Calculated properties

Crystal; Space group; Theory; Remark; Result
C2HfSn3Zr4; Fmmm, no. 69; r2SCAN; -; density of states within about 0.2 eV of the Fermi level 0.718 states/eV per atom
Ag3Cu2; C2/m, no. 12; HSE06; doubtful: it relaxed to a cell whose proportions differ from the given one's by over 8%; density of states within about 0.2 eV of the Fermi level 0.226 states/eV per atom
Al2Pd4ScTi; P4/mmm, no. 123; HSE06; -; density of states within about 0.2 eV of the Fermi level 0.395 states/eV per atom
PRhRu; F-43m, no. 216; AM05; -; "density of states within about 0.2 eV of the Fermi level 0.988 states/eV per atom; mean Fermi velocity 4.640 10⁵ m/s"